First-principles data

- ordered In0.5Ga0.5AlS3 (C2/c), neutral vacancy on the In sublattice, relative to the pure elements, supercell of 40 atoms: HSE06 (remark: doubtful: it includes the strain energy of another functional's geometry) energy of formation 4.98 eV